amorphous In-Ga-Zn-O (In:Ga:Zn = 1:2:1), O atom (bonded to 2 Ga and 1 Zn; 3.51 Å from the defect) at interstitial H (charge -1; as H on metal; nearest metals Ga at 1.6 Å, Zn at 2.1 Å, Ga at 2.7 Å, Ga at 3.1 Å and Ga at 3.2 Å)
functional: DFT-r2SCAN
remark: such values missed their lab check; a learned potential made the glass; usually not the lowest form at this charge; includes a lasting rearrangement of the glass
C_Q(¹⁷O): 5.79 MHz
asymmetry parameter η of the electric field gradient tensor: 0.63